Computed values

compound  space group  system  method  result
rhombohedral Co5Te6  R-3  (10-11)-oriented surface, film thickness 16.2 Å  DFT-HSE06  electronic DOS in a window of about ±0.2 eV centered on the Fermi energy 0.393 states/eV per atom
orthorhombic Al2NiPd6  Fmmm  -  DFT-r2SCAN  electronic DOS in a window of about ±0.2 eV centered on the Fermi energy 0.555 states/eV per atom
rhombohedral Ti2PS2  R-3m  two-dimensional structure, 3 layers thick  DFT-r2SCAN  electronic DOS in a window of about ±0.2 eV centered on the Fermi energy 0.466 states/eV per atom
hexagonal Mo2VTiN4  P-6m2  (11-20)-oriented surface, film thickness 5.6 Å  r2SCAN+SOC  electronic DOS in a window of about ±0.2 eV centered on the Fermi energy 0.630 states/eV per atom
hexagonal InTi4C2P  P-6m2  (11-20)-oriented surface, film thickness 4.7 Å  TASK  electronic DOS in a window of about ±0.2 eV centered on the Fermi energy 0.505 states/eV per atom
tetragonal RhNb2  I4/mcm  (100)-oriented surface, film thickness 9.3 Å  DFT-PBEsol  electronic DOS in a window of about ±0.2 eV centered on the Fermi energy 1.123 states/eV per atom
PdNiAuIn2  P3m1  -  HISS  electronic DOS in a window of about ±0.2 eV centered on the Fermi energy 0.312 states/eV per atom
orthorhombic MoUC2  Pnma  (001)-oriented surface, film thickness 5.5 Å  r2SCAN+SOC  electronic DOS in a window of about ±0.2 eV centered on the Fermi energy 1.190 states/eV per atom
tetragonal SnAlMg4  P4/mmm  (101)-oriented surface, film thickness 3.9 Å  DFT-PBEsol  electronic DOS in a window of about ±0.2 eV centered on the Fermi energy 0.566 states/eV per atom
tetragonal RuNb2  I4/mmm  (001)-oriented surface, film thickness 19.1 Å  optB88-vdW  electronic DOS in a window of about ±0.2 eV centered on the Fermi energy 1.319 states/eV per atom
tetragonal AlFe2  I41/amd  (001)-oriented surface, film thickness 22.3 Å  DFT-HSE06  electronic DOS in a window of about ±0.2 eV centered on the Fermi energy 0.300 states/eV per atom; spin polarisation of the electronic states near the Fermi level -26.11 %; maximum atom-resolved spin moment 2.964 μ_B
monoclinic Al3Zn  C2/m  (010)-oriented surface, film thickness 5.6 Å  DFT (LDA)  electronic DOS in a window of about ±0.2 eV centered on the Fermi energy 0.460 states/eV per atom
cubic Ru2ZrSc  Fm-3m  (110)-oriented surface, film thickness 9.0 Å  DFT-PBEsol  electronic DOS in a window of about ±0.2 eV centered on the Fermi energy 0.909 states/eV per atom
trigonal Bi2AgNi  P-3m1  (10-10)-oriented surface, film thickness 11.1 Å  DFT (LDA)  electronic DOS in a window of about ±0.2 eV centered on the Fermi energy 0.490 states/eV per atom
monoclinic PtTa5  C2/m  (110)-oriented surface, film thickness 12.7 Å  r2SCAN+SOC  electronic DOS in a window of about ±0.2 eV centered on the Fermi energy 0.714 states/eV per atom
Sc5SiSe4  -  slab cut parallel to the (100) plane, approx. thickness: 9 Å, orientation: {310} (parent cubic basis), substitution: S for outermost Se  HSE12s  electronic DOS in a window of about ±0.2 eV centered on the Fermi energy 0.390 states/eV per atom